Computed values

At the HSE06 level, Ba4Y3AgAl4O15 in P63mc shows a computed minimum direct energy gap of 4.69 eV. According to r²SCAN, monoclinic Cu21OTe16 in Pm (wavelength: 633, thickness: 10) has a smallest principal value of ħω_p of 1.38 eV, a principal plasma energy ratio ħω_p,mid/ħω_p,max of 0.88, a transparency bandwidth above the lowest plasmon energy of 0.00 eV, a R(633 nm) of 21 %, a −ε1/ε2 at 633 nm of 0.00 and a CIELAB lightness of 54. At the r²SCAN level, monoclinic thulium sulfide (Tm11S14) in Cm shows a ΔEf of -2.34 eV/atom. According to r²SCAN+rVV10, the (12-32) surface plane of rhombohedral sodium cobalt gallium oxide (Na4CoGa3O8) in R-3m (no spin) has a surface formation energy of 1.44 J m-2.